First-principles data

Compound & Symmetry & System & Theory & Remark & Result & measured \\
\hline
InGaZnO4 & P2/m & N on O's site, with its cations ordered, in its lowest form at each charge & HSE06 & not checked against measurements & acceptor ionization energy (0/−) 2.16 eV; shift per unit pressure of the (0/-1) defect level measured from the valence band edge, ET − EV -8 meV/GPa; ∂(E_CBM − ε(0/-1))/∂P 31 meV/GPa & - \\
2H-WSe2 & - & Ca at the W position & HSE06 & - & acceptor ionization energy (0/−) 0.25 eV; trap depth Ec − Et (0/−) 1.27 eV; trap level Et − Ev (−/2−) 1.09 eV; trap depth Ec − Et (−/2−) 0.42 eV & - \\
AlAs & - & Co interstitial & HSE06 & a lower state may be missing; less sure for a partly filled d or f shell; this method missed its lab check & trap level Et − Ev (+/0) 2.05 eV; donor ionization energy (+/0) 0.04 eV & - \\
β-Si3N4 & P63/m & Se on N's site, on the N site with 3 Si neighbours at a mean 1.74 Å, net spin 0 μB at charge +1 and 1 μB at charge 0, in a metastable form at charge 0 & DD-r2SCAN & one charge is never the lowest (negative U) & trap level Et − Ev (+/0) 5.11 eV; donor ionization energy (+/0) 1.84 eV & - \\
tetragonal perovskite BaTiO3 & - & Zn interstitial & HSE06 + a hydrogenic model with r2SCAN's band mass & the perfect host is probably unstable at 0 K; a lower state may be missing; the host's gap is unsure; this method missed its lab check & trap level Et − Ev (2+/+) 3.37 eV; trap depth Ec − Et (2+/+) 0.00 eV; trap level Et − Ev (+/0) 3.37 eV; donor ionization energy (+/0) 0.00 eV & - \\
alpha-quartz SiO2 & - & Li at the Si position & G0W0@r2SCAN + r2SCAN relaxation energies & not converged with the cell's size; the host's gap may be too narrow; the carriers probably lie mostly on the host's atoms; not checked against measurements & trap level Et − Ev (3+/2+) 2.42 eV & - \\
alpha-TeO2 & P41212, No. 92 & C interstitial & r2SCAN with HSE06 band edges & a lower state may be missing; the host's gap may be too narrow & acceptor ionization energy (0/−) 3.08 eV; trap depth Ec − Et (0/−) 1.09 eV & - \\
wurtzite AlN & P63mc & Se on N's site, in its lowest form at each charge & r2SCAN & not checked against measurements & trap level Et − Ev (+/0) 4.55 eV; shift per unit pressure of the (+1/0) defect level measured from the valence band edge, ET − EV 14 meV/GPa; ∂(E_CBM − ε(+1/0))/∂P 28 meV/GPa & - \\
zincblende Ge0.5Si0.5 & - & Gd at the Si position & r2SCAN with HSE06 band edges & not converged with the cell's size; a charge may not be stable; this method missed its lab check; 4f levels left out & trap level Et − Ev (+/0) 0.38 eV; donor ionization energy (+/0) 0.72 eV; acceptor ionization energy (0/−) 0.50 eV; trap depth Ec − Et (0/−) 0.59 eV & - \\
YAl3N4 & Cm, No. 8 & C at the N position, ordered alloy, substitution at a 2a site surrounded by 2 aluminum and 2 yttrium atoms, on average 1.99 Å away & G0W0@r2SCAN + r2SCAN relaxation energies & an unsure finite-size correction; the host's gap may be too narrow; not converged with the cell's size; not checked against measurements & trap level Et − Ev (3+/2+) 1.23 eV & - \\
t-ZrO2 & - & W interstitial & r2SCAN with HSE06 band edges & a lower state may be missing; spin-orbit coupling matters here, and is left out; less sure for a partly filled d or f shell; an unsure finite-size correction; the host's gap may be too narrow & trap level Et − Ev (4+/2+) 2.87 eV; trap depth Ec − Et (4+/2+) 2.84 eV & - \\
4H-SiC & P63mc, No. 186 & Sc at the Si position, charge-state-specific ground-state geometry & r2SCAN & not checked against measurements & acceptor ionization energy (0/−) 0.25 eV; shift per unit pressure of the (0/-1) defect level measured from the valence band edge, ET − EV 3 meV/GPa; ∂(E_CBM − ε(0/-1))/∂P -1 meV/GPa & SiC (6H, P63mc): defect level above the valence band 0.24 eV (for Sc, acceptor, thermal ionisation) \\
rutile MgF2 & P42/mnm, No. 136 & P at the F position & HSE06 & the host's gap may be too narrow & trap level Et − Ev (4+/3+) 2.96 eV; trap depth Ec − Et (4+/3+) 6.51 eV; trap level Et − Ev (3+/2+) 3.52 eV; trap depth Ec − Et (3+/2+) 5.95 eV; trap level Et − Ev (2+/+) 4.85 eV; trap depth Ec − Et (2+/+) 4.62 eV & - \\
m-HfO2 & - & P at the O position, O site surrounded by 3 Hf atoms averaging 2.08 Å away, m_tot(q = +2) = 1 μB, m_tot(q = +1) = 0 μB, q = +1 not in its ground-state configuration & r2SCAN & it has rearranged away from the named sites; one charge is never the lowest (negative U); this method missed its lab check & trap level Et − Ev (2+/+) 1.94 eV; trap depth Ec − Et (2+/+) 2.65 eV & - \\
S on O's site in free-standing monolayer SnO & - & - & HSE06 & such values missed their lab check & acceptor ionization energy (0/−) 3.20 eV; trap depth Ec − Et (0/−) 0.79 eV; absolute (0/-1) transition level (vacuum level = 0) -2.90 eV & - \\
ordered Hf0.5Zr0.5O2 & Pc, No. 7 & Ga at the Hf position, μ_tot(q = 0) = 1 μB, μ_tot(q = -1) = 0 μB & HISS & the same atoms are lower as another defect; this method missed its lab check & acceptor ionization energy (0/−) 1.43 eV; trap depth Ec − Et (0/−) 5.06 eV & - \\